Simulation summary

r2SCAN meta-GGA gives the (112) face of Ir$_{8}$Fe$_{3}$ (space group C2/m) a work function of 4.9 eV.

r2SCAN meta-GGA predicts that the (101) surface of TiNbIr2 (space group P4/mmm) has a work function of 4.3 eV.

r2SCAN meta-GGA predicts that the (100) face of Pt$_{8}$Ge (space group I4/mmm) has a work function of 5.3 eV.

r2SCAN meta-GGA gives the (110) face of In$_{8}$Se (space group I4/mmm) a work function of 3.8 eV.

r2SCAN meta-GGA predicts that the (105) face of In$_{4}$ZnHo$_{5}$ (space group P4/mmm) has a work function of 3.8 eV.

r2SCAN meta-GGA gives the (010) face of RuNb$_{3}$Ta$_{6}$ (space group P2$_{1}$/m) a work function of 4.6 eV.

DFT-LDA gives the (20$\bar{1}$) face of Y$_{6}$C$_{2}$N (space group C2/m) a work function of 4.0 eV.

r2SCAN meta-GGA predicts that the (131) face of Al$_{2}$Pd$_{3}$Hf$_{3}$ (space group Cmcm) has a work function of 4.4 eV.